| formula | symmetry | system | functional | remark | log₁₀ K_pair at 100 °C (dilute-limit equilibrium ratio of pair concentration to the product of isolated-solute concentrations, all per host atom) | log₁₀ K_pair at 400 °C (dilute-limit equilibrium ratio of pair concentration to the product of isolated-solute concentrations, all per host atom) |
|---|---|---|---|---|---|---|
| Cu (copper) | Fm3̄m, No. 225 | interstitial-substitutional N-P pair (P on the Cu site), supercell size: 108 sites | DFT (r2SCAN) | not checked against measurements; only an order of magnitude, with no vibrational entropy | 7.1 | 4.3 |